1. Al$_{6}$As$_{3}$PSb$_{2}$ [Pm, monoclinic], neutral vacancy on the Sb sublattice (site 2 of 2), 24 atoms per supercell, pure elements as reference: LAK (remark: doubtful: it includes the strain energy of another functional's geometry) defect formation enthalpy ΔH$_{f}$ 3.45 eV
2. AuNi, (001)-oriented film, thickness ≈ 14 Å, Pd substituted for the outermost Au: MS0 N(E) within ~0.2 eV of E$_{F}$ 0.538 states/eV per atom, spin polarization ratio near the Fermi energy -35.20 %, highest spin moment of any atom 0.961 Bohr magnetons